DFT results

At the DFT (r2SCAN) level, monoclinic TaY$_2$AsO$_8$ (Cm) ((100) biaxial strain, ε = -3%) shows an electron band mass of 1.71 m₀.